First-principles data

compound & symmetry & case & method & remark & result & expt. \\
\hline
CuAsTe & Pnma & - & LDA & - & atomic volume 24 Å^3/atom & - \\
cubic AgSn$_2$ & No. 225 & biaxially strained by +1.6% in the (111) plane, cell otherwise fixed & HSEsol & - & computed band-gap energy 0.0 eV & - \\
hexagonal MnCuGa & No. 194 & - & r²SCAN & - & magnetization M 1.2 μB per atom & - \\
rhombohedral CsOsF$_6$ & No. 166 & - & PBEsol & - & highest spin moment of any atom 1.587 μB & - \\
tetragonal Mg$_2$ScNi$_3$ & No. 123 & - & PBEsol & - & atomic volume 14 Å^3/atom & - \\
InGaP2 & Pmc21 & - & HSEsol & - & computed band-gap energy 1.7 eV & Ga0.5In0.5P (alloy, F-43m): band gap 1.9 eV (298 K, direct, random alloy (disordered Ga/In)) \\
CuPdAg4 & Pmmm & - & SevenNet-0 (machine-learned potential) & - & lowest optical-branch frequency at the BZ center (negative for an imaginary mode) 42.10 cm⁻¹ & - \\
monoclinic TaNbPt$_2$S$_6$Se$_2$ & No. 8 & (001)-plane biaxial strain: -3% & r2SCAN+D3(BJ) & - & lowest optical-branch frequency at the BZ center (negative for an imaginary mode) 66.28 cm⁻¹ & - \\
orthorhombic Nb$_3$TiC$_4$ & No. 65 & - & HSE06 & without LO-TO splitting & highest-frequency Γ mode without LO–TO splitting 723 cm⁻¹ & - \\
In5Ga2N7 & I-4m2 & - & PET-OMAD-S (machine-learned potential) & - & lowest optical-branch frequency at the BZ center (negative for an imaginary mode) 59.71 cm⁻¹ & - \\
Ca4Au2AsP & P2/m & - & PBEsol & without LO-TO splitting & highest-frequency Γ mode without LO–TO splitting 257 cm⁻¹ & - \\
tetragonal RbLiHgTe$_2$ & No. 119 & - & PBEsol & doubtful & direction-averaged optical dielectric constant 8.297; long-wavelength refractive index n$_∞$ averaged over polarisation directions 2.881 & - \\
In2AlGaS4 & Cm & - & PBEsol & - & atomic volume 23 Å^3/atom & - \\
monoclinic YPb$_2$BiO$_6$ & No. 12 & - & MGGAC & - & computed lowest direct bandgap 2.246 eV & - \\
Cs2AuAlH6 & Cm & - & r²SCAN & - & formation energy per atom -0.3 eV/atom & - \\
Li4RaSb2 & R-3m & - & HSEsol & - & computed lowest direct bandgap 1.516 eV; m$_h$* (harmonic average over directions) 0.339 mₑ; G$_{VRH}$ 24.47 GPa; Hill-averaged Young's modulus 58.23 GPa; elastic stiffness c11 72.20 GPa; elastic stiffness c12 13.15 GPa & - \\